Calculated properties

Q: What does r2SCAN+rVV10 give for HfO2 (polar orthorhombic, No. 29) doped with Ba and Nb on 3.12% and 6.25% of the cation sites respectively (0 GPa, Hf29Nb2BaO64 quasirandom supercell, single configuration, single domain, 1-axis on the long axis, 3-axis on the polarization vector as defined from cubic fluorite) (remark: not checked against measurements)?
A: The second-order elastic constant C44 is 92 GPa, the second-order elastic constant C55 is 92 GPa and the second-order elastic constant C66 is 130 GPa.

Task: estimate the RPBE ΔSCF on r2SCAN+rVV10 geometries result for an S atom (in C2H5S; bonded to C, and to 3 Rh of the surface) of reacted EtSH (split into C2H5S (on Rh) and H (on Rh)) on clean Rh(111) (coverage = 1.01/nm2) (remark: not checked against measurements; other products may be lower).
Answer: core-level S 2p3/2 binding-energy shift (relative to S bonded to H and C in gaseous EtSH, after adding the adsorbate-free surface's work function) -1.27 eV

Task: estimate the transition-state theory on ωB97M-V//r2SCAN+rVV10 result for the reaction O-H* + Ru(EtCp)2 → O-Ru(EtCp)* + EtCpH (Ru(EtCp)2 = bis(ethylcyclopentadienyl)ruthenium) at a full inhibitor layer of butanoic acid (bound by nPrCOOH + OH* → C4H7O2* + H2O; 0.7 per nm²) on methyl-functionalized amorphous SiO2 (model of SiOCH) with 2.8 Si-CH3/nm² and 1.4 OH/nm² (1.45 nm² supercell, gas pressure 10 Pa) (remark: not checked against measurements; one patch of a glass that a learned potential made; the slab may have a lower form; with estimated vibrations).
Answer: log10 of the site-normalized net reaction rate in s⁻¹ at 150 °C, with competing channels neglected -25.7, log10 of the site-normalized net reaction rate in s⁻¹ at 250 °C, with competing channels neglected -20.2 and log10 of the site-normalized net reaction rate in s⁻¹ at 350 °C, with competing channels neglected -16.9

Q: What does ωB97M-V/SMD//B3LYP-D4 give for the first intermediate of aqueous Si-N bond cleavage by H2O, assisted by H2SO4, in Si(OH)3-N(SiH3)2 (silicon nitride cluster model) (3 further explicit waters, etchant at 1 mol/L, its parts already together, associative path; at this point: adduct)?
A: The Wiberg bond order between the central Si and the leaving N is 0.42, the partial charge on the central Si from IAO population analysis is 1.85 e and the IAO charge on the leaving N is -1.09 e.

Q: What does HSE06+D3(BJ)//r2SCAN+rVV10 give for 4-atom Au cluster on a free-standing MoS2 monolayer with 1/16 of the top-layer S atoms removed (most stable structure located, not reacted with the substrate) (remark: the same calculation in r2SCAN+rVV10 missed its lab check; each separated part has a vacancy of its own)?
A: The Eb = [n E_adatom/slab − E_cluster/slab − (n − 1) E_slab]/n is -0.82 eV and the dissociation energy into adsorbed 2-atom and 2-atom clusters is -0.62 eV.

Task: estimate the r2SCAN+rVV10 result for a 6-atom Mo cluster on bare C54-TiSi2(001) (remark: the thin slab distorts; the surface is metastable, as it has a lower form; this method missed its lab check; reactions weren't searched for, so a lower one may exist).
Answer: energy of a surface-bond-breaking form relative to the ground-state intact form -2.56 eV

Q: What does r2SCAN+rVV10 give for Re single atom on pristine InSe monolayer, free-standing (remark: this method missed its lab check)?
A: The most favourable site energy per Re atom relative to bulk Re is 4.23 eV.

Q: What does DFT-r2SCAN give for interstitial Ru in rhombohedral YOF (R-3m)?
A: The ruthenium Bader net charge at a total defect charge of +5 is 1.94 e, the ruthenium Bader net charge at a total defect charge of +4 is 1.64 e, the ruthenium Bader net charge at a total defect charge of +3 is 1.32 e, the ruthenium Bader net charge at a total defect charge of +2 is 0.94 e, the ruthenium Bader net charge at a total defect charge of +1 is 0.59 e and the ruthenium Bader net charge at a total defect charge of 0 is 0.21 e.

Task: estimate the DFT-r2SCAN result for an O atom (bonded to 1 In and 2 Zn at 1.92 to 2.11 Å) in In-Ga-Zn oxide (amorphous, 1:1:2 metal atomic ratio) (undefected host, quenched structure no. 4) (remark: such values missed their lab check; a learned potential made the glass).
Answer: C_Q(¹⁷O) -1.50 MHz and electric field gradient asymmetry parameter 0.32

Q: What does PBE0-D3(BJ) give for the gas-phase reaction RhF3 → RhF2 + F (remark: not checked against measurements)?
A: The bond dissociation enthalpy at 298 K is 245.6 kJ mol⁻¹ and the reaction entropy at 298 K and 1 bar is 113 J/(mol K).

Task: estimate the HSE06 on r2SCAN+rVV10 geometries result for tetragonal (P42/nmc) Hf0.5Zr0.5O2 with Yb on 6.25% of the cation sites and compensating vacancies on 1.56% of the O sites (stress-free, one quasi-random Hf15Zr15Yb2O63 cell) (remark: not checked against measurements; 4f levels left out).
Answer: calculated E_gap (counting any defect levels) 5.78 eV

Q: What does r2SCAN+rVV10 give for AlCl3 adsorbed on bare bixbyite Y2O3(111) (coverage 0.52 per nm², intact) (remark: at best metastable, as a reacted form is lower in r2SCAN+rVV10)?
A: The q_ads (Bader, net) is -0.03 e and the ΔE_vac on adsorption is 0.64 eV.